{"compound": "homogeneous gas-phase silylation step MoO2F2 + Si2H6 → MoO2(SiH3)F + SiH3F", "method": "transition-state theory with Eckart tunneling on ωB97M-V//ωB97X-D3(BJ)", "remark": "not checked against measurements", "log10 k_HPL at 100 °C (k in cm³/molecule/s)": -32.7, "log10 k_HPL at 200 °C (k in cm³/molecule/s)": -28.8, "log10 k_HPL at 300 °C (k in cm³/molecule/s)": -26.3, "log10 k_HPL at 400 °C (k in cm³/molecule/s)": -24.5}
{"compound": "monoclinic HfO2", "system": "substitutional Na impurity at the Hf site", "method": "DFT-HSE06", "remark": "the host's gap may be too narrow", "transition level ε(0/+1) measured from the VBM [eV]": 0.68, "transition level ε(0/+1) measured down from the CBM [eV]": 5.00, "transition level ε(−1/0) measured from the VBM [eV]": 1.44, "transition level ε(−1/0) measured down from the CBM [eV]": 4.24, "transition level ε(−3/−1) measured from the VBM [eV]": 1.62, "transition level ε(−3/−1) measured down from the CBM [eV]": 4.06}
{"compound": "gas-phase reaction AsCl2(NH2) → AsCl2 + NH2", "method": "ωB97M(2)//PBE0-D3(BJ)", "remark": "not checked against measurements", "BDE_298 [kJ mol⁻¹]": 298.5}
{"compound": "In5LaRh", "space_group": "P4/mmm, no. 123", "system": "at the r2SCAN equilibrium geometry", "method": "PBEsol + Boltzmann transport with a constant mean free path", "remark": "the same calculation in r2SCAN missed its lab check", "Hall carrier concentration nH at 295 K (from the magnitude of the mean RH) [×10²² cm⁻³]": 7.33, "μH(295 K) per nm of mean free path [cm² V⁻¹ s⁻¹]": 0.490}
{"compound": "gaseous Ba(OH)", "system": "name: hydroxobarium", "method": "ωB97X-D3(BJ)", "vibrational zero-point energy [eV]": 0.325}
{"compound": "bare TiN(100)", "system": "ordered monolayer of the thiol C12H26S (R-SH → RS* + ½ H2, R = dodecyl), 3.2 molecules per nm², 2 per cell", "method": "optB88-vdW on rev-vdW-DF2 geometries", "remark": "this kind of calculation missed its lab check; such changes were mostly too negative; noisy by about 0.05 eV", "work function difference (coated minus uncoated) [eV]": 0.88}
{"compound": "the reaction CH3O* → HCHO* + H* on Mo(111)", "method": "non-spin-polarized r2SCAN+rVV10//rev-vdW-DF2", "remark": "the same calculation in rev-vdW-DF2 missed its lab check; these minima needn't be the lowest", "forward Eb with the local minimum just ahead of the TS on the path as initial state [eV]": 0.674, "reverse activation energy relative to the adjacent product-side local minimum [eV]": 0.774}
{"compound": "Si + Fe system (two neutral atoms in free space)", "system": "lowest-lying state found, taken as positive with the positive pole at Fe", "method": "scalar-relativistic r2SCAN", "electric dipole moment μ(r = 1.1 Å) [D]": 2.56, "electric dipole moment μ(r = 1.2 Å) [D]": -0.87, "electric dipole moment μ(r = 1.3 Å) [D]": -0.32, "electric dipole moment μ(r = 1.4 Å) [D]": 0.28, "electric dipole moment μ(r = 1.5 Å) [D]": 0.81, "electric dipole moment μ(r = 1.6 Å) [D]": 1.20}
{"compound": "amorphous InGaZnO4 of low density (4.75 g/cm³)", "system": "O atom (bonded to 1 In and 2 Zn; 2.85 Å from the defect) at an O vacancy holding two H (charge 0; as two H on metals; the missing O was bonded to 1 Ga and 2 Zn; nearest metals Ga at 1.8 Å, Zn at 2.0 Å, Zn at 2.8 Å, In at 2.9 Å and Ga at 3.7 Å)", "method": "LAK on r2SCAN geometries", "remark": "such values missed their lab check; a learned potential made the glass", "C_Q(¹⁷O) [MHz]": 5.23}
{"compound": "InPdSr", "space_group": "Pnma, no. 62", "system": "DFT-r2SCAN optimised structure, b0 < a0 < c0", "method": "DFT-HSE06", "ρ₀λ product along a (constant mean free path approximation) [×10⁻¹⁶ Ω m²]": 24.6, "ρλ along the b axis at constant λ [×10⁻¹⁶ Ω m²]": 12.0, "c-axis ρ₀λ figure of merit in the constant-mean-free-path approximation [×10⁻¹⁶ Ω m²]": 33.5, "constant-mean-free-path ρλ (harmonic mean over the three principal axes) [×10⁻¹⁶ Ω m²]": 19.5}
{"compound": "O vacancy near the interface, SiO2 on Si3N4", "system": "0.2 Å deep in a-Si3N4, measured from interface 1", "method": "HISS", "remark": "one site in one model; one charge is only metastable; the glass itself may hold the carrier; the defect moves or rebonds away from this site; the same calculation in HSE06 missed its lab check", "Et − Ev (+1/0), a-Si3N4 [eV]": -0.49}
{"compound": "amorphous oxide of Ga and Zn in the atomic ratio 1:1", "system": "Zn atom (bonded to 5 O at 1.94 to 2.39 Å), quenched sample no. 1, free of defects", "method": "LAK on r2SCAN geometries", "remark": "such values missed their lab check; a learned potential made the glass", "⁶⁷Zn quadrupole coupling constant (C_Q) [MHz]": -10.1}
{"compound": "As in place of N at the 180° domain wall on (21-30) in wurtzite GaN", "system": "an IDB* with a kink every 2½ cells, whose step moves those kinks, charge 0, one defect per 87 Å² of wall", "method": "PBEsol on r2SCAN+rVV10 geometries", "remark": "not checked against measurements", "domain-wall binding energy of the defect (positive = bound) [eV]": 0.038, "magnitude of the defect energy difference between the two domains [eV]": 0.000}
{"compound": "Ge", "space_group": "Fd-3m, no. 227", "system": "intrinsic-type stacking fault on the (111) plane, ε⊥ = +3% (tension positive), energies as enthalpies at the resulting constant normal stress", "method": "DFT-r2SCAN", "remark": "not checked against measurements", "fault energy per unit area [mJ/m²]": 62.9}
{"compound": "gas-phase reaction Hf(CH3O)(MeCp)2(CH3) + cyclo[NHSiH2NHSiH2] → Hf(cyclo[NSiH2NHSiH2])(CH3O)(MeCp)2 + CH4", "system": "second reactant: a molecular model of a silazane ring of two Si; surface modeled: silicon nitride", "method": "transition-state theory with Eckart tunneling on PBE0-D3(BJ)//ωB97X-D3(BJ)", "remark": "not checked against measurements; a structure keeps a stray imaginary mode", "log10 k_HPL at 100 °C (k in cm³/molecule/s)": -24.2, "log10 k_HPL at 200 °C (k in cm³/molecule/s)": -22.6, "log10 k_HPL at 300 °C (k in cm³/molecule/s)": -21.6, "log10 k_HPL at 400 °C (k in cm³/molecule/s)": -20.8}
{"compound": "polar orthorhombic (Pca21) ZrO2 with C on 3.12% of the cation sites", "system": "stress-free, one quasi-random Zr31CO64 cell, uniform polarization reversal with oxygen crossing the cation planes, through Pbcm", "method": "DFT-PBEsol", "remark": "the same calculation in r2SCAN+rVV10 missed its lab check; real films switch at far lower fields", "intrinsic coercive field from the maximum slope of the switching path, forward [MV/cm]": 24.1, "intrinsic Ec from the steepest slope of the path (backward) [MV/cm]": 32.1}
{"compound": "amorphous oxide of Ga and Zn in the atomic ratio 1:5", "system": "O atom (bonded to 1 Ga and 3 Zn at 1.83 to 2.06 Å), quenched sample no. 2, free of defects", "method": "HSE06 on r2SCAN geometries", "remark": "such values missed their lab check; a learned potential made the glass", "C_Q(¹⁷O) [MHz]": -2.83}
{"compound": "hydroxylated ZrO2(-111) in the monoclinic phase, with 4.5 bridging OH/nm²", "system": "reaction O-H* + Ru(EtCp)2 → O-Ru(EtCp)* + EtCpH (Ru(EtCp)2 = bis(ethylcyclopentadienyl)ruthenium) at a full inhibitor layer of ethanol (bound by EtOH + OH* → C2H5O* + H2O; 4.5 per nm²), less one molecule per cell,, 1.33 nm² supercell, gas pressure 10 Pa", "method": "transition-state theory on r2SCAN+rVV10", "remark": "not checked against measurements; with estimated vibrations", "decadic logarithm of the rate constant for release of the gaseous product from the surface in s⁻¹ at 250 °C": 10.7, "log10 of the fraction of impinging molecules that react at 250 °C": -20.3}
{"compound": "(101) surface of α-cristobalite SiO2 with 4.9 Q³ silanols/nm²", "system": "band of the Si-O stretch of O bonded to Hf and Si (one mode per cell) at the reacting site after the step O-H* + Hf(OMe)4 → O-Hf(OMe)3* + MeOH, 1.6 nm² per periodic cell", "method": "rev-vdW-DF2", "remark": "not checked against measurements; the product may have lower forms", "IR intensity per cell with the field normal to the surface [km/mol]": 500}
{"compound": "Ge + Cs system (two neutral atoms in free space)", "system": "most stable electronic state found within the spin-unrestricted approach", "method": "scalar-relativistic r2SCAN", "total spin squared ⟨S²⟩ at an interatomic distance of 0.3 Å": 3.76, "total spin squared ⟨S²⟩ at an interatomic distance of 0.35 Å": 0.75, "total spin squared ⟨S²⟩ at an interatomic distance of 0.4 Å": 3.75, "total spin squared ⟨S²⟩ at an interatomic distance of 0.45 Å": 3.75, "total spin squared ⟨S²⟩ at an interatomic distance of 0.5 Å": 1.75, "total spin squared ⟨S²⟩ at an interatomic distance of 0.6 Å": 8.75}
{"compound": "outward N diffusion at Al-terminated θ-CuAl2(001)", "system": "1.4 N nm⁻², initial state: lowest-energy site 2.15–5 Å deep, final state: lowest-energy site ≤ 2.15 Å deep", "method": "RPBE + harmonic transition-state theory on rescaled rev-vdW-DF2 geometries and vibrations", "remark": "not checked against measurements", "log₁₀ k (T = 200 °C, k in s⁻¹)": 1.0, "log₁₀ k (T = 300 °C, k in s⁻¹)": 3.1, "log₁₀ k (T = 400 °C, k in s⁻¹)": 4.6}
{"compound": "NiSi2", "system": "close-packed B-type step (triangular microfacet) on the (111) surface, fluorite structure, unreconstructed, terrace ending in a whole Si-Ni-Si layer, one layer high, from the vicinal (110) surface with terraces 4.4 Å wide, third lowest-energy edge termination in PBEsol at midway chemical potentials, whose least coordinated atom is Si with 3 neighbours, with 1 more Si atom per period than the crystal and its terraces would have, for the Si atom with 3 neighbours within 2.80 Å", "method": "DFT-PBEsol", "outward displacement from the bulk position normal to the vicinal surface [Å]": -0.36, "mean bond-length relaxation (d − d_bulk)/d_bulk [%]": -2.7}
{"compound": "beta-N4Si3", "space_group": "P6_3/m, no. 176", "system": "substitutional C impurity at the Si site, charge -1, spin 1/2, about C1 symmetry, nucleus: Si with 4 N at 1.72 to 1.74 Å, 2.52 Å from the atom with the most spin", "method": "DFT-HSE06", "remark": "this charge is never the stable one; the isotropic part lacks core polarization", "²⁹Si Fermi contact term [MHz]": -62.7, "anisotropic HF interaction constant b for ²⁹Si (defined by A∥ = a + 2b) [MHz]": -3.48}
{"compound": "gas-phase dissociative ionization e⁻ + SiH3(tBu) → SiH3⁺ + tBu + 2 e⁻", "method": "PBE0-D3(BJ)//ωB97X-D3(BJ)", "remark": "not checked against measurements", "thermodynamic threshold (T = 0 K) [eV]": 11.34}